DFT results

According to rev-vdW-DF2//r2SCAN+rVV10, the reaction Hf(MeCp)2Me2 → Hf(MeCp)Me2* + MeCp* (Hf(MeCp)2Me2 = dimethylbis(methylcyclopentadienyl)hafnium) at a full inhibitor layer of aniline (bound by aniline → C6H6N* + ½ H2; 1.9 per nm²), less one molecule per cell, on pristine Ru(0001) (1.57 nm² cell) (remark: not checked against measurements; from a constrained structure, not a true saddle; other bonds change too) has a transition-state energy (relative to the separated reactants) of -1.47 eV and a shift of the transition-state energy by the inhibitor (inhibited less uninhibited surface, each at its best site) of 0.89 eV.
At the HSE06-D3(BJ)//r2SCAN+rVV10 level, the reaction Ru(PhEt)(Et-chd) → Ru(PhEt)* + Et-chd (Ru(PhEt)(Et-chd) = (1-ethyl-1,4-cyclohexadiene)(ethylbenzene)ruthenium) on F-terminated amorphous SiO<sub>2</sub> (4.1 F nm⁻²) (1.45 nm² cell) (remark: r2SCAN+rVV10 missed its lab check on barriers; a higher saddle may lie on the way; a lower path may exist; a structure isn't fully relaxed; an unconfirmed saddle; crowded by its periodic images; one patch of a glass that a learned potential made; the slab has a lower form) shows an activation barrier (from the adsorbed state) of 2.01 eV.
At the transition-state theory on optB88-vdW//r2SCAN+rVV10 level, the reaction O-H* + Hf(NMe2)4 → O-Hf(NMe2)3* + HNMe2 (Hf(NMe2)4 = tetrakis(dimethylamido)hafnium) at a full inhibitor layer of (dimethylamino)trimethylsilane (bound by SiMe3(NMe2) + H* → SiC3H9* + C2H7N; 2.8 per nm²), less one molecule per cell, on wurtzite CoO(0001) with 5.7 bridging OH per nm² (a model of cobalt's native oxide) (1.40 nm² cell, gas at 10 Pa) (remark: not checked against measurements; this method nearly closes the oxide's gap; with estimated vibrations) shows a log10 of the net rate per site in s⁻¹, ignoring competing reactions (150 °C) of -0.1, a log10 of the net rate per site in s⁻¹, ignoring competing reactions (250 °C) of -1.5 and a log10 of the net rate per site in s⁻¹, ignoring competing reactions (350 °C) of -2.4.
According to transition-state theory on optB88-vdW//r2SCAN+rVV10, the reaction Ru(EtCp)2 → C14H17Ru* + H* (by C-H scission; Ru(EtCp)2 = bis(ethylcyclopentadienyl)ruthenium) at a full inhibitor layer of aniline (bound by aniline → C6H6N* + ½ H2; 2.7 per nm²), less one molecule per cell, on pristine W(110) (1.48 nm² cell, gas at 10 Pa) (remark: not checked against measurements; a higher saddle may lie on the way; a spectator ligand has slipped on or left its metal; an unconfirmed saddle; assumes that the H is carried off; with estimated vibrations) has a log10 of the net rate per site in s⁻¹, ignoring competing reactions (150 °C) of 4.0, a log10 of the net rate per site in s⁻¹, ignoring competing reactions (250 °C) of 3.2 and a log10 of the net rate per site in s⁻¹, ignoring competing reactions (350 °C) of 2.4.
At the transition-state theory on r2SCAN+rVV10 level, the reaction O-H* + Hf(NMe2)4 → O-Hf(NMe2)3* + HNMe2 (Hf(NMe2)4 = tetrakis(dimethylamido)hafnium) at a full inhibitor layer of (dimethylamino)trimethylsilane (bound by SiMe3(NMe2) + H* → SiC3H9* + C2H7N; 3.1 per nm²) on hydroxylated monoclinic HfO<sub>2</sub>(-111) surface with 2.3 terminal and 2.3 bridging OH groups per nm² (1.31 nm² cell, gas at 10 Pa) (remark: not checked against measurements; from a constrained structure, not a true saddle; the final products' energy is unknown; with estimated vibrations) shows a log10 of the net rate per site in s⁻¹, ignoring competing reactions (150 °C) of -53.9, a log10 of the net rate per site in s⁻¹, ignoring competing reactions (250 °C) of -45.3 and a log10 of the net rate per site in s⁻¹, ignoring competing reactions (350 °C) of -39.4.
At the transition-state theory on optB88-vdW//r2SCAN+rVV10 level, the reaction TiI4 → TiI3* + I* at a full inhibitor layer of butanethiol (bound by BuSH → C4H9S* + ½ H2; 6.1 per nm²) on pristine Cu(111) (1.48 nm² cell, gas at 10 Pa) (remark: not checked against measurements; a surface atom is drawn up, over an unknown barrier; from a constrained structure, not a true saddle; its electronic state is in doubt; the final products' energy is unknown; with estimated vibrations) shows a log10 of the net rate per site in s⁻¹, ignoring competing reactions (250 °C) of -21.0, a log10 of the net rate per site in s⁻¹, ignoring competing reactions (400 °C) of -16.4 and a log10 of the net rate per site in s⁻¹, ignoring competing reactions (550 °C) of -13.5.
At the transition-state theory on optB88-vdW//r2SCAN+rVV10 level, the reaction [C2H5S2]* + MoCl5 → Cl* + [C2H5S2]MoCl4* at a full inhibitor layer of 1,2-ethanedithiol (bound by ethanedithiol → C2H5S2* + ½ H2; 3.4 per nm²), less one molecule per cell, on clean TiN(100) surface (1.78 nm² cell, gas at 10 Pa) (remark: not checked against measurements; from a constrained structure, not a true saddle; no saddle was found; the reference layer relaxed to a lower form; with estimated vibrations) shows a log10 of the forward rate per site in s⁻¹, ignoring the reverse reaction (400 °C) of 4.1.
According to transition-state theory on rev-vdW-DF2//r2SCAN+rVV10, the reaction Mo(cht)(CO)3 → Mo(cht)(CO)2* + CO* (Mo(cht)(CO)3 = tricarbonyl(cycloheptatriene)molybdenum) at a full inhibitor layer of acetic acid (bound by AcOH → C2H3O* + O* + ½ H2; 3.9 per nm²) on pristine Mo(110) (1.54 nm² cell, gas at 10 Pa) (remark: not checked against measurements; a spectator ligand has slipped on or left its metal; a structure isn't fully relaxed; from a constrained structure, not a true saddle; the product can fall back, so it assumes a further step that takes 1 s; the top may be a constrained point on the way into the layer; with estimated vibrations) has a log10 of the net rate per site in s⁻¹, ignoring competing reactions (150 °C) of -11.5, a log10 of the net rate per site in s⁻¹, ignoring competing reactions (250 °C) of -12.4 and a log10 of the net rate per site in s⁻¹, ignoring competing reactions (350 °C) of -13.1.